Computed values

formula, space group, theory, result
intermetallic Pd2Pt9Zn, P4/mmm, r2SCAN, d_NN(Pt–Pt) 2.74 angstrom; minimum Pt–Zn interatomic distance 2.74 angstrom; minimum Pd–Pt interatomic distance 2.76 angstrom
Rb2KF6 (rubidium potassium fluoride), Pm, r2SCAN, d_NN(F–F) 1.96 angstrom; minimum K–F interatomic distance 2.72 angstrom; minimum Rb–F interatomic distance 2.83 angstrom
intermetallic CrRuRh2, I4/mmm, r2SCAN, minimum Cr–Ru interatomic distance 2.67 angstrom; d_NN(Rh–Rh) 2.67 angstrom
intermetallic CaFe2Ga9, P6/mmm, r2SCAN, minimum Fe–Ga interatomic distance 2.30 angstrom; minimum Ca–Ga interatomic distance 3.35 angstrom
K2Na2CeS4 (potassium sodium cerium sulfide), C2/m, r2SCAN+rVV10, minimum Ce–S interatomic distance 2.71 angstrom; minimum Na–S interatomic distance 2.71 angstrom; minimum K–S interatomic distance 3.11 angstrom
C16H8Cl2N6NiO4, P-1, r2SCAN+rVV10, minimum N–H interatomic distance 1.02 angstrom; minimum C–H interatomic distance 1.07 angstrom; minimum C–O interatomic distance 1.21 angstrom; minimum C–N interatomic distance 1.33 angstrom; d_NN(C–C) 1.39 angstrom; minimum Ni–N interatomic distance 2.04 angstrom
PbO (plumbous oxide), P212121, r2SCAN, minimum Pb–O interatomic distance 2.22 angstrom
Sc2ZrP2 (scandium zirconium phosphide), P4/mbm, r2SCAN, minimum Sc–P interatomic distance 2.67 angstrom; minimum Zr–P interatomic distance 2.69 angstrom